Computed values

Crystal, Space group, System, Method, Result
CoBi₃, Pnma, "In replacing Bi (site 3 of 3), doped with 4.17% indium", DFT-r2SCAN, N(E) within ~0.4 eV of EF 0.589 states/eV per atom
LaMn2Si2, I4/mmm, "Sb substituting for Si, under -1.5% of biaxial strain in the (001) plane, 10% Sb", DFT-PBEsol, N(E) within ~0.4 eV of EF 0.653 states/eV per atom; spin polarization P close to the Fermi level -8.95 %; total magnetic moment per cell 17.05 μ_B; highest spin moment of any atom 1.852 μ_B